At the RPBE//r2SCAN+rVV10 level, the reaction Hf* + F* + Ga(NMe2)3(g) → Hf(NMe2)* + GaF(NMe2)2(g) at a top Hf atom (originally bonded to 6 F) on glassy HfF4 (1.39 nm² cell) (remark: not checked against measurements; one site of one small amorphous model) shows a reaction energy of ligand uptake of 0.28 eV. According to ωB97M-V//r2SCAN+rVV10, the reaction Al* + F* + Si(CH3)3(OCH3)(g) → Al(OCH3)* + SiF(CH3)3(g) at a top Al atom (originally bonded to 2 O and 2 F) on a-Al2O3 with 7.2 F/nm² (1.11 nm² cell) (remark: not checked against measurements; one patch of a glass that a learned potential made; the surface is metastable, as it has a lower form) has a reaction energy of ligand uptake of -0.46 eV. According to r2SCAN+rVV10, the reaction Zn(PMe3)* + PMe3(g) → Zn(PMe3)2* at a top Zn atom (originally bonded to 4 Cl) on δ-ZnCl2(100) (1.82 nm² cell) (remark: not checked against measurements; a state may be metastable) has a reaction energy of ligand uptake of -0.75 eV. According to rev-vdW-DF2//r2SCAN+rVV10, the reaction Zn* + F* + Hacac(g) → Zn(acac)* + HF(g) at the added Zn atom (originally bonded to 5 F) on ZnF2(110) + 1 ZnF2 unit (1.65 nm² cell) (remark: not checked against measurements) has a reaction energy of ligand uptake of -0.84 eV. At the RPBE//r2SCAN+rVV10 level, the reaction AlBr* + F* + SiBr4(g) → AlBr2* + SiFBr3(g) at a top Al atom (originally bonded to 5 F) on glassy AlF3 (1.39 nm² cell) (remark: not checked against measurements; one site of one small amorphous model) shows a reaction energy of ligand uptake of 0.09 eV. At the HSE06-D3(BJ)//r2SCAN+rVV10 level, the reaction Zr(CH3)* + F* + Al(CH3)3(g) → Zr(CH3)2* + AlF(CH3)2(g) at the added Zr atom (originally bonded to 6 F) on β-ZrF4(100) bearing one additional ZrF4 unit (1.54 nm² cell) (remark: not checked against measurements) shows a reaction energy of ligand uptake of 0.41 eV. At the ωB97M-V//r2SCAN+rVV10 level, the reaction La(CO)* + CO(g) → La(CO)2* at a top La atom (originally bonded to 8 Cl) on LaCl3(10-10) surface (1.96 nm² cell) (remark: not checked against measurements; a state may be metastable) shows a reaction energy of ligand uptake of -0.02 eV. At the HSE06-D3(BJ)//r2SCAN+rVV10 level, the reaction Pd* + Cl* + Hacac(g) → Pd(acac)* + HCl(g) at a top Pd atom (originally bonded to 4 Cl) on (110) facet of α-PdCl2 (1.55 nm² cell) (remark: not checked against measurements; a state may be metastable) shows a reaction energy of ligand uptake of 1.23 eV. According to r2SCAN+rVV10, the reaction Zr* + F* + CH3OH(g) → Zr(OCH3)* + HF(g) at the added Zr atom (originally bonded to 6 F) on β-ZrF4(100) bearing one additional ZrF4 unit (1.54 nm² cell) (remark: not checked against measurements; a state may be metastable) has a reaction energy of ligand uptake of 0.04 eV. At the r2SCAN+rVV10 level, the reaction La(NH3)* + NH3(g) → La(NH3)2* at a top La atom (originally bonded to 9 F) on LaF3(0001) surface (1.33 nm² cell) (remark: not checked against measurements; a state may be metastable) shows a reaction energy of ligand uptake of -0.14 eV. At the r2SCAN+rVV10 level, the reaction Sc* + F* + HNMe2(g) → Sc(NMe2)* + HF(g) at a top Sc atom (originally bonded to 5 F) on ScF3(100) at its fivefold site (1.62 nm² cell) (remark: not checked against measurements; a state may be metastable) shows a reaction energy of ligand uptake of 1.10 eV. At the RPBE//r2SCAN+rVV10 level, the reaction Mg* + Cl* + Hacnac(g) → Mg(acnac)* + HCl(g) (acnac = 4-iminopent-2-en-2-olate) at a top Mg atom (originally bonded to 5 Cl) on MgCl2(10-14) surface (1.56 nm² cell) (remark: not checked against measurements) shows a reaction energy of ligand uptake of 0.56 eV.